{"formula": "2×1-reconstructed 3C-SiC(001) surface, otherwise fully H-terminated", "case": "reaction NH2* → NH2(g) (desorption of a radical) at a surface Si atom, a neighbouring Si bears H, 1.52 nm² cell", "xc": "RPBE//r2SCAN+rVV10", "remark": "not checked against measurements", "E_des [eV]": 3.61}